[r2SCAN on r2SCAN+rVV10 geometries] amorphous HfO2 with 6.7 OH groups/nm², F atom (bonded to S; F-S 1.66 Å) of intact adsorbed SF4, 0.84 nm⁻² coverage (remark: one small patch, and a learned potential made the glass): net Bader charge of the fluorine atom in the ground state = -0.66 e, Bader charge of F with the core hole (hole charge included) = 0.03 e, extra electrons in the adsorbate's Bader volumes with the core hole relative to the ground state (overestimate of charge transfer) = 0.23
[r2SCAN] AlTa2C [P6_3/mmc], V_Al–F complex, F coordination: 2 Al + 2 Ta: QTAIM atomic charge q(F) = -0.97 e, V_Bader(F) = 11.1 Å^3
[r2SCAN] an extra F atom in amorphous Ta50N32O18, in one cell, at the highest saddle of the easiest endless path, with nearby atoms Ta 1.99, Ta 2.12, N 2.28 Å away (remark: a learned potential made the glass): atoms-in-molecules (AIM) net charge on the F atom = -0.79 e, rough estimate of the partial volume of fluorine = 13.6 Å^3, max. host atom displacement (N moves most) = 1.44 Å
[r2SCAN on r2SCAN+rVV10 geometries] Ru(0001), with a quarter layer of O in hcp hollows (2×2), F atom (bonded to S; one of 2 alike) of intact adsorbed SF4, coverage 0.99 per nm² (remark: at best metastable, as a reacted form is lower; a bond of the surface opens): net Bader charge of the fluorine atom in the ground state = -0.64 e, Bader charge of F with the core hole (hole charge included) = 0.02 e, extra electrons in the adsorbate's Bader volumes with the core hole relative to the ground state (overestimate of charge transfer) = 0.71
[r2SCAN on r2SCAN+rVV10 geometries] bare Si0.5Ge0.5(100), with buckled dimers (p(2×2)), F atom (in F5W; bonded to W, and to Si of the surface) of reacted WF6 (split into F5W (on Ge and Si) and F (on Si)), coverage 0.82 per nm² (remark: one random arrangement of the alloy; other products may be lower): net Bader charge of the fluorine atom in the ground state = -0.84 e
[r2SCAN] rutile GeO2 [P42/mnm], Al on Ge's site next to F on O's site, charge 0, atom: F with 1 Al at 1.94 Å, 2 Ge at 2.01 to 2.08 Å and 1 O at 2.40 Å, part of the defect: net Bader charge on F in the ground state = -0.82 e
[r2SCAN on r2SCAN+rVV10 geometries] fluorinated α-Al2O3(1-102), with 8.2 terminal F and 8.2 bridging F per nm², surface F atom (bonded to 2 Al; 1.4 Å below the adsorbate-free surface's top heavy atom) beside reacted HfCl4 (split into Cl3Hf (on F) and Cl (on Al)), coverage 0.82 per nm² (remark: the surface is metastable, as it has a lower form; other products may be lower): net Bader charge of the fluorine atom in the ground state = -0.87 e, Bader charge of F with the core hole (hole charge included) = -0.05 e
[r2SCAN] cubic Sc2O3 [Ia-3], F on O's site next to F on O's site, charge 0, atom: F with 3 Sc at 2.06 to 2.21 Å, 1 F at 2.35 Å and 2 O at 2.39 to 2.62 Å, part of the defect: net Bader charge on F in the ground state = -0.83 e
[r2SCAN on r2SCAN+rVV10 geometries] Ir(111) surface with a 1/4 ML (2×2) oxygen overlayer in fcc hollow sites, F atom (bonded to Ta, and to Ir of the surface; one of 2 alike) of intact adsorbed TaF5, 0.98 nm⁻² coverage (remark: a bond of the surface opens): net Bader charge of the fluorine atom in the ground state = -0.68 e, Bader charge of F with the core hole (hole charge included) = -0.03 e, extra electrons in the adsorbate's Bader volumes with the core hole relative to the ground state (overestimate of charge transfer) = 0.40, full span of initial-state F 1s XPS shifts within the set of like atoms (highest − lowest) = 0.06 eV
[r2SCAN on r2SCAN+rVV10 geometries] bare β-Si3N4 (0001) surface, F atom (bonded to Si; the higher in binding energy of 2 such) of intact adsorbed SiF4, 0.67 nm⁻² coverage (remark: the surface is metastable, as it has a lower form; partly dissociated, with a bond stretched by over 18%; at best metastable, as a reacted form is lower): net Bader charge of the fluorine atom in the ground state = -0.82 e, Bader charge of F with the core hole (hole charge included) = 0.01 e, extra electrons in the adsorbate's Bader volumes with the core hole relative to the ground state (overestimate of charge transfer) = 0.18
[r2SCAN on r2SCAN+rVV10 geometries] pristine In0.5Ga0.5As(110), F atom (bonded to Ga of the surface) of reacted ClF3 (split into Cl (on As and In), F (on Ga), F (on In) and F (on Ga and In)), 0.69 nm⁻² coverage (remark: the alloy is an ordered stand-in; other products may be lower): net Bader charge of the fluorine atom in the ground state = -0.75 e, Bader charge of F with the core hole (hole charge included) = 0.00 e, extra electrons in the adsorbate's Bader volumes with the core hole relative to the ground state (overestimate of charge transfer) = 0.26
[r2SCAN on r2SCAN+rVV10 geometries] bare GaN(10-10), F atom (bonded to Ga of the surface) of the adsorbed product of the step WF6 → WF5* + F*, coverage 1.01 per nm² (remark: the product may have lower forms): net Bader charge of the fluorine atom in the ground state = -0.73 e, Bader charge of F with the core hole (hole charge included) = 0.01 e, extra electrons in the adsorbate's Bader volumes with the core hole relative to the ground state (overestimate of charge transfer) = 0.19
[r2SCAN on r2SCAN+rVV10 geometries] fluorinated wurtzite ZnO(10-10) slab, 11.9 F per nm², surface F atom (bonded to Zr of the adsorbate; 0.1 Å below the adsorbate-free surface's top heavy atom; one of 2 alike) beside reacted ZrCl4 (split into Cl3F2Zr (with F2 from the slab, on O and Zn) and Cl (on Zn)), 0.75 nm⁻² coverage (remark: the surface is metastable, as it has a lower form; other products may be lower): net Bader charge of the fluorine atom in the ground state = -0.71 e, Bader charge of F with the core hole (hole charge included) = 0.00 e, full span of initial-state F 1s XPS shifts within the set of like atoms (highest − lowest) = 0.35 eV
[r2SCAN] CaF2 [Fm-3m], Na on Ca's site next to interstitial F, charge 0, atom: F with 3 Ca at 2.30 to 2.32 Å, 1 Na at 2.50 Å and 1 F at 2.89 Å, 2.5 Å from the defect: net Bader charge on F in the ground state = -0.84 e, change in F Bader charge relative to the perfect crystal = 0.01 e
[r2SCAN on r2SCAN+rVV10 geometries] hydroxylated anatase TiO2(001), with 4.7 terminal OH per nm², F atom (bonded to Xe, and to Ti of the surface) of intact adsorbed XeF2, coverage 0.78 per nm² (remark: the real surface's full reconstruction is left out; at best metastable, as a reacted form is lower): net Bader charge of the fluorine atom in the ground state = -0.61 e
[r2SCAN on r2SCAN+rVV10 geometries] 4H-SiC(0001):H (one H on every first-layer Si), F atom (in HF, which has no bond to the surface; bonded to H; donating an H bond to F) of reacted F2 (split into F (on Si) and HF (with H from the slab, with no bond to the surface)), 1.02 nm⁻² coverage (remark: other products may be lower): net Bader charge of the fluorine atom in the ground state = -0.79 e, Bader charge of F with the core hole (hole charge included) = 0.02 e, extra electrons in the adsorbate's Bader volumes with the core hole relative to the ground state (overestimate of charge transfer) = 0.07
[r2SCAN on r2SCAN+rVV10 geometries] clean (100) surface of copper, F atom (in F3S, which has no bond to the surface; bonded to S; one of 3 alike) of reacted SF6 (split into F3S (with no bond to the surface) and 3 × F (on Cu)), 0.99 nm⁻² coverage (remark: other products may be lower): net Bader charge of the fluorine atom in the ground state = -0.66 e, full span of initial-state F 1s XPS shifts within the set of like atoms (highest − lowest) = 0.24 eV
[r2SCAN on r2SCAN+rVV10 geometries] clean (111) surface of aluminum, F atom (bonded to Al of the surface; one of 2 alike) of reacted hexafluorobutadiene (split into 2 × F (on Al) and C4F4 (on Al)), 0.91 nm⁻² coverage (remark: other products may be lower): net Bader charge of the fluorine atom in the ground state = -0.87 e, Bader charge of F with the core hole (hole charge included) = -0.07 e, extra electrons in the adsorbate's Bader volumes with the core hole relative to the ground state (overestimate of charge transfer) = 0.29, full span of initial-state F 1s XPS shifts within the set of like atoms (highest − lowest) = 0.26 eV